Calculated properties

solid V(C8H11)2 (C8H11 has SMILES CC1(C)C=C[CH-]C=C1), molecular crystal, space group P21/c, 4 formula units per primitive cell; rev-vdW-DF2; average V–C bond length: 2.194 angstrom; closest intermolecular H···H contact: 2.17 angstrom; closest intermolecular C···C contact: 3.31 angstrom; shortest non-bonded C...H distance between molecules: 2.86 angstrom